At the r²SCAN level, LaBiO2S (P3m1) shows a Pugh's ratio B/G of 2.39, a longitudinal elastic wave velocity (vl) of 4.76 km/s, a shear wave velocity of 2.47 km/s, an average sound velocity of 2.76 km/s, a θD of 307 K and a κph,min of 0.75 W/mK.
At the r²SCAN+rVV10 level, Ba4PdPt (C2/m) (remark: metallic, and in good metals electrons carry most of the heat) shows a Pugh's ratio B/G of 2.51, a longitudinal elastic wave velocity (vl) of 2.07 km/s, a shear wave velocity of 1.06 km/s, an average sound velocity of 1.18 km/s, a θD of 99 K and a κph,min of 0.18 W/mK.
According to r²SCAN, Cu2Te2O5Cl2 (P-4) has a Pugh's ratio B/G of 1.55, a longitudinal elastic wave velocity (vl) of 3.33 km/s, a shear wave velocity of 1.96 km/s, an average sound velocity of 2.17 km/s, a θD of 251 K and a κph,min of 0.61 W/mK.
At the r²SCAN level, La2Pd5Cu5 (Pmmm) (remark: metallic, and in good metals electrons carry most of the heat) shows a Pugh's ratio B/G of 2.68, a longitudinal elastic wave velocity (vl) of 4.52 km/s, a shear wave velocity of 2.25 km/s, an average sound velocity of 2.53 km/s, a θD of 293 K and a κph,min of 0.76 W/mK.
According to r²SCAN, SmMn2Ge2 (I4/mmm) (remark: metallic, and in good metals electrons carry most of the heat) has a Pugh's ratio B/G of 1.54, a longitudinal elastic wave velocity (vl) of 4.66 km/s, a shear wave velocity of 2.75 km/s, an average sound velocity of 3.04 km/s, a θD of 342 K and a κph,min of 0.80 W/mK.
According to r²SCAN, filled skutterudite YbCo4P12 (remark: metallic, and in good metals electrons carry most of the heat) has a Pugh's ratio B/G of 1.32, a longitudinal elastic wave velocity (vl) of 7.35 km/s, a shear wave velocity of 4.51 km/s, an average sound velocity of 4.98 km/s, a θD of 619 K and a κph,min of 1.6 W/mK.
At the r²SCAN+U level, KCoO2 (P4/nmm) shows a Pugh's ratio B/G of 3.76, a longitudinal elastic wave velocity (vl) of 5.21 km/s, a shear wave velocity of 2.31 km/s, an average sound velocity of 2.61 km/s, a θD of 320 K and a κph,min of 0.93 W/mK.
At the r²SCAN+rVV10 level, C4H9CdCl3N2O (P21/c) shows a Pugh's ratio B/G of 2.33, a longitudinal elastic wave velocity (vl) of 3.30 km/s, a shear wave velocity of 1.73 km/s, an average sound velocity of 1.93 km/s, a θD of 252 K and a κph,min of 0.72 W/mK.